DFT results

Formula  Space group  Theory  Theoretical width of the largest electronic gap close to EF [eV]  Theoretical HOMO-LUMO gap [eV]
Y2GaInN4  R-3m  r2SCAN  2.118  2.118